HSE06+D3 run on SbAlCl6 (C2/m, #12), (010) in-plane biaxial strain of +1% finished: calculated Eg (direct) = 4.612 eV, strain energy = 0.065 meV atom⁻¹, ⟨σ∥⟩ (tension positive) = 0.061 GPa
DD-RSH-CAM run on C18H16N4O2 (P-1, #2) finished: calculated Eg (direct) = 3.702 eV
WC run on SrBiCuS2Se (Cmcm, #63) finished: calculated Eg (direct) = 1.238 eV
DD-PBE0 run on Cs2YScO4 (P-3m1, #164) finished: calculated Eg (direct) = 4.924 eV